First-principles data

Crystal & Space group & Method & Result \\
\hline
monoclinic BaGeAs2O8 & #12 & G0W0+BSE & binding energy of the lowest Q = 0 exciton 0.757 eV; lowest bright exciton energy 5.801 eV; refractive index at 589 nm including excitonic effects 1.773 \\
trigonal CaZrTeO6 & #149 & HSE06+BSE & binding energy of the lowest Q = 0 exciton 1.019 eV; refractive index at 589 nm including excitonic effects 1.972 \\
monoclinic Ca2SnF8 & #12 & HSE06+BSE & binding energy of the lowest Q = 0 exciton 1.656 eV; lowest bright exciton energy 5.561 eV; refractive index at 589 nm including excitonic effects 1.533 \\
AlGa2NO7 & Cm & HSE06+BSE & binding energy of the lowest Q = 0 exciton 3.003 eV; lowest bright exciton energy 3.294 eV \\